CuMg2As2O8(001) slab (#2), d_slab = 6.2 Å by r²SCAN → E_vac − E_CBM 5.92 eV
TiGeN2O(010) slab (#9), d_slab = 6.0 Å by HSE06 → E_vac − E_CBM 2.96 eV